With r2SCAN meta-GGA, we obtain for Ni₆Nb₇ mu phase (uniaxial strain ε = +1% along [1-100]) a DOS near E_F (about ±0.4 eV) of 0.995 states/eV per atom, a total energy per atom referenced to zero strain of 0.998 meV/atom and a uniaxial normal stress (compression negative) of 2.563 GPa.